Simulation summary

At the HSE06 level, HgCdO2 (space group R-3m) shows a magnetic moment of 0.00 μB/atom. At the r2SCAN+U level, MnPd$_3$O$_6$ (space group Cmmm) shows an E$_f$ of -0.97 eV/atom. At the the study of doping limits (r2SCAN+rVV10, against HSE06's band edges) level, CuScTe$_2$ (space group C2/m) shows an E$_C$ − E$_F$ at the n-type doping limit of 0.72 eV and a lowest Fermi level attainable by p-type doping, referenced to the VBM of -0.55 eV. According to r²SCAN, the (10-10) surface of Y$_7$Rh$_3$ (space group P6$_3$mc) has an energy of oxygen adsorption with the regularized-restored SCAN (r²SCAN) functional of -3.43 eV, an energy of carbon adsorption with the regularized-restored SCAN (r²SCAN) functional of 1.06 eV and an E$_{ads}$(C) − E$_{ads}$(O) (r2SCAN) of 4.486 eV. At the r2SCAN+rVV10 level, In$_4$SbP$_3$ (space group Amm2) shows an E$_f$ of -0.27 eV/atom. At the r²SCAN level, the (110) surface of Y$_4$C$_5$ (space group Pbam) (remark: on (110), next to Y) shows a r2SCAN H$_2$* dissociation barrier of 0.20 eV, a r2SCAN final-state (FS) energy of H$_2$ split into neighbouring adsorbates of -0.94 eV and a r²SCAN transition state energy for dissociative chemisorption of H$_2$ of -0.04 eV. According to r2SCAN+rVV10, VCoB$_3$ (space group Cmcm) has a bulk modulus of 310 GPa. According to r²SCAN, the (11-20) surface of BaY$_6$Si$_3$B$_6$O$_{24}$F$_2$ (space group P3m1) has an E$_{surf}$ of 2.35 J/m2. According to r²SCAN, interstitial Be in Sc3InN2 (space group P63/mmc) has a binding energy of an extra beryllium atom to the host lattice of -1.37 eV, a relaxation volume of one Be interstitial of 5.3 Å^3 and a change in total magnetic moment of the cell on adding one Be atom of 0.00 μB. According to r²SCAN, ZrGe2O6 (space group C2/c) has an average volume per atom of 14.2 Å³ per atom. According to r2SCAN+rVV10, the (102) surface of Zn$_3$BeO$_4$ (space group I-42m) has an ionization potential of 6.37 eV. At the r²SCAN level, the (0001) surface of In3Se2S2 (space group R-3m) shows an E$_{surf}$ of 0.03 J/m2. At the PBEsol level, Ti$_5$P$_3$ (space group P6$_3$/mcm) shows a calculated energy band gap of 0.00 eV. According to r2SCAN+U+rVV10, the (010) surface of Nb3MoO8 (space group Cm) (remark: may be polar) has an E$_{surf}$ of 0.96 J/m2. According to r²SCAN, Zr$_8$O$_2$N (space group P-3m1) has a magnetic moment of 0.00 μB/atom. At the r²SCAN level, ScZr$_3$Sb$_2$ (space group P4/nmm) shows an elastic shear modulus of 37 GPa and a modulus of elasticity of 99 GPa.